First-principles data

Si, interstitial Mn atom, charge 0, spin 3/2, about C3v symmetry, nucleus: Si with 4 Si at 2.34 to 2.40 Å and 1 Mn at 2.78 Å, 2.78 Å from the atom with the most spin, mean of 3 alike by r²SCAN on HSE06 geometries → atomic spin population (Voronoi partitioning) -0.035 electrons
4H-SiC in P63mc, B on C's site next to B on Si's site, 4H polytype, charge -1, spin 1/2, on the hexagonal site of Si and the quasi-cubic site of C, about Cs symmetry, nucleus: Si with 3 C at 1.89 to 1.91 Å and 1 B at 1.94 Å, 1.94 Å from the atom with the most spin by HSE → atomic spin population (Voronoi partitioning) 0.010 electrons, s-projected spin magnetization within the atom's PAW sphere -0.002 electrons, spin-up minus spin-down p occupation in the atom's PAW sphere -0.002 electrons, Nd↑ − Nd↓ in the atom's PAW sphere 0.006 electrons
beta-Si3N4 in P63/m, interstitial H next to interstitial H, charge -1, spin 1/2, about Cs symmetry, nucleus: Si with 4 N at 1.70 to 1.74 Å, 3.13 Å from the atom with the most spin by PBEsol on HSE06 geometries (remark: this charge is never the stable one) → atomic spin population (Voronoi partitioning) 0.031 electrons
monoclinic HfO2, interstitial Ru atom, charge +3, spin 1/2, about Ci symmetry, nucleus: Hf with 7 O at 2.03 to 2.22 Å, 3.0 Å from the atom with the most spin, mean of 2 alike by PBEsol on HSE06 geometries → atomic spin population (Voronoi partitioning) 0.001 electrons
α-quartz SiO2 in P3221, P–C complex (P_{Si}–C_{O}), charge 0, spin 1/2, about C1 symmetry, nucleus: P with 3 O at 1.57 to 1.58 Å and 1 C at 1.64 Å, part of the defect, 1.64 Å from the atom with the most spin by DD-PBE0 on HSE06 geometries → atomic spin population (Voronoi partitioning) 0.058 electrons